Computed values

Mg2N2Zn (110) (I4/mmm, no. 139), 6.6 Å thin film | rev-vdW-DF2 (remark: doubtful: it includes the strain energy of another functional's geometry) | surface energy 0.78 J/m2
In2Sn7 (P-31m, no. 162) | HSE06 | calculated band gap 0.00 eV
Ag2AsBaBi (100) (P4/nmm, no. 129), 9.4 Å thin film | HSE06 | density of states within about 0.2 eV of the Fermi level 0.259 states/eV per atom
Zr2TiGeO8 (C2/m), neutral Zr vacancy, 36-atom cell | r2SCAN (remark: doubtful) | calculated widest gap near the Fermi level 1.938 eV
CdMgSSe (Pmc2_1, no. 26) | r2SCAN | calculated band gap 2.37 eV
hexagonal-diamond Ge (P63/mmc) | HSEsol | calculated widest gap near the Fermi level 0.377 eV | calculated gap between filled and empty levels 0.377 eV
MoNiCuAl (P4mm), Ag substituting for Cu, 25% Ag | TPSS | density of states within about 0.4 eV of the Fermi level 0.588 states/eV per atom
BiBr6CsGe (P312, no. 149) | PBEsol | calculated band gap 2.64 eV
H6IrK2Na (Fm-3m, no. 225) | PBEsol | mean electron effective mass 0.47 m_e
Au4ScZn3 (P4/mmm, no. 123), neutral vacancy on the Zn sublattice (V_Zn) (site 3 of 3), 32-atom supercell | r2SCAN | mean outward shift of the defect site's first shell of neighbours -0.086 Å | largest shift of a host atom 0.086 Å
layered LiNbO2, Na incorporated on the Nb sublattice (Na_Nb), site fraction 1/8 | PBEsol+SOC (remark: doubtful: the moment doesn't fit the electron count, so bands are partly filled on this k-mesh) | net spin moment of the cell 1.877 μB | largest spin moment on one atom 0.383 μB | largest orbital moment on one atom, in size 0.007 μB
La2Ni4P3 (100) (I-4m2, no. 119), 7.9 Å thin film | PBEsol | surface energy 1.62 J/m2
C4V3Zr (R-3m, no. 166) | OFR2 | density of states within about 0.4 eV of the Fermi level 0.487 states/eV per atom
As2Ga2InSb (010) (Cm, no. 8), 4.2 Å thin film | HSE06 | mean distance to the nearest neighbour 2.481 Å | distance between the film's outermost nuclei 3.064 Å | shortest distance between two atoms 2.402 Å
Ge4IrPt3 (Pm, no. 6), neutral vacancy on the Pt sublattice (V_Pt) (site 2 of 3), 32-atom supercell, referenced to the pure elements | HSE06 (remark: doubtful: it includes the strain energy of another functional's geometry) | formation energy 1.88 eV
Pd2Cu3Ga8 (Cmmm) | PET-OMat-S (machine-learned potential) (remark: doubtful: it relaxed to a cell whose proportions differ from the given one's by over 8%) | volume 16.5 Å³/atom